{"compound": "sublimation of crystalline Dy(C5H5)2Cl as intact molecules", "system": "chain structure, space group P212121, 4 formula units per primitive cell", "method": "PBE0-D4//rev-vdW-DF2", "remark": "the same calculation in rev-vdW-DF2 missed its lab check on differences between like compounds", "static sublimation energy without vibrational contributions [kJ mol⁻¹]": 170.8, "ΔH_sub(298 K) [kJ mol⁻¹]": 164.1, "dispersion component (D4) of the static energy of sublimation [kJ mol⁻¹]": 88.4}
{"compound": "solid Co(C10H16BN4)2 (C10H16BN4 has SMILES Cc1cc(C)n([BH2-]n2nc(C)cc2C)n1)", "system": "crystal of discrete molecules packed in P21/c, 4 f.u. in the primitive cell", "method": "r2SCAN+rVV10//rev-vdW-DF2", "remark": "the same calculation in rev-vdW-DF2 missed its lab check on differences between like compounds", "static sublimation energy without vibrational contributions [kJ mol⁻¹]": 181.1, "ΔH_sub(298 K) estimated as ΔE_static − 2RT [kJ mol⁻¹]": 176.2}
{"compound": "solid Re(Me)4O", "system": "crystal of discrete molecules packed in C2/c, 2 f.u. in the primitive cell", "method": "rev-vdW-DF2", "remark": "this method missed its lab check on differences between like compounds; this functional's sublimation energies depend on the pseudopotentials", "static sublimation energy without vibrational contributions [kJ mol⁻¹]": 72.6, "ΔH_sub(298 K) [kJ mol⁻¹]": 66.6, "negative of the intermolecular lattice energy [kJ mol⁻¹]": 73.8, "single-molecule energy change on optimisation in vacuo from the solid-state geometry [kJ mol⁻¹]": -1.2}
{"compound": "sublimation Ga2(C5H9O2)2(C4H9)4(s) → Ga2(C5H9O2)2(C4H9)4(g) (C5H9O2 has SMILES [O-]CC1CCCO1, C4H9 has SMILES [CH2-]C(C)C)", "system": "molecular solid of P-1 symmetry, primitive cell containing 1 formula unit, packing assumed from the corresponding aluminum compound", "method": "r2SCAN+rVV10//rev-vdW-DF2", "remark": "the same calculation in rev-vdW-DF2 missed its lab check on differences between like compounds", "static sublimation energy without vibrational contributions [kJ mol⁻¹]": 174.1, "ΔH_sub(298 K) [kJ mol⁻¹]": 171.5}
{"compound": "sublimation Ti2(C7H17N2O)2(OiPr)6(s) → Ti2(C7H17N2O)2(OiPr)6(g) (C7H17N2O has SMILES CN(C)CC([O-])CN(C)C)", "system": "molecular crystal (hypothetical), prototype: Zr analogue, space group: C2/c, f.u. per primitive cell: 4, disorder: approximated by an ordered model", "method": "r2SCAN-D4//rev-vdW-DF2", "remark": "the same calculation in rev-vdW-DF2 missed its lab check on differences between like compounds; the molecule's bonding changes as it leaves the crystal", "static sublimation energy without vibrational contributions [kJ mol⁻¹]": 132.4, "ΔH_sub(298 K) estimated as ΔE_static − 2RT [kJ mol⁻¹]": 127.5, "dispersion component (D4) of the static energy of sublimation [kJ mol⁻¹]": 117.3}
{"compound": "sublimation 1/3 Cu3(C9H15N2)3(s) → CuC9H15N2(g) (C9H15N2 has SMILES CC(C)c1cc(C(C)C)[n-]n1)", "system": "crystal of discrete molecules packed in P21/c, 4 f.u. in the primitive cell", "method": "rev-vdW-DF2", "remark": "this method missed its lab check on differences between like compounds; this functional's sublimation energies depend on the pseudopotentials", "static sublimation energy without vibrational contributions [kJ mol⁻¹]": 346.6, "ΔH_sub(298 K) estimated as ΔE_static − 2RT [kJ mol⁻¹]": 341.6}
{"compound": "solid Os(tmeda)(acac)2", "system": "molecular crystal, sp. gr. P-1, Z(primitive) = 2, assumed isotypic with the Ru analogue", "method": "PBE0-D4//rev-vdW-DF2", "remark": "the same calculation in rev-vdW-DF2 missed its lab check on differences between like compounds", "static sublimation energy without vibrational contributions [kJ mol⁻¹]": 116.0, "ΔH_sub(298 K) estimated as ΔE_static − 2RT [kJ mol⁻¹]": 111.1, "dispersion component (D4) of the static energy of sublimation [kJ mol⁻¹]": 131.1}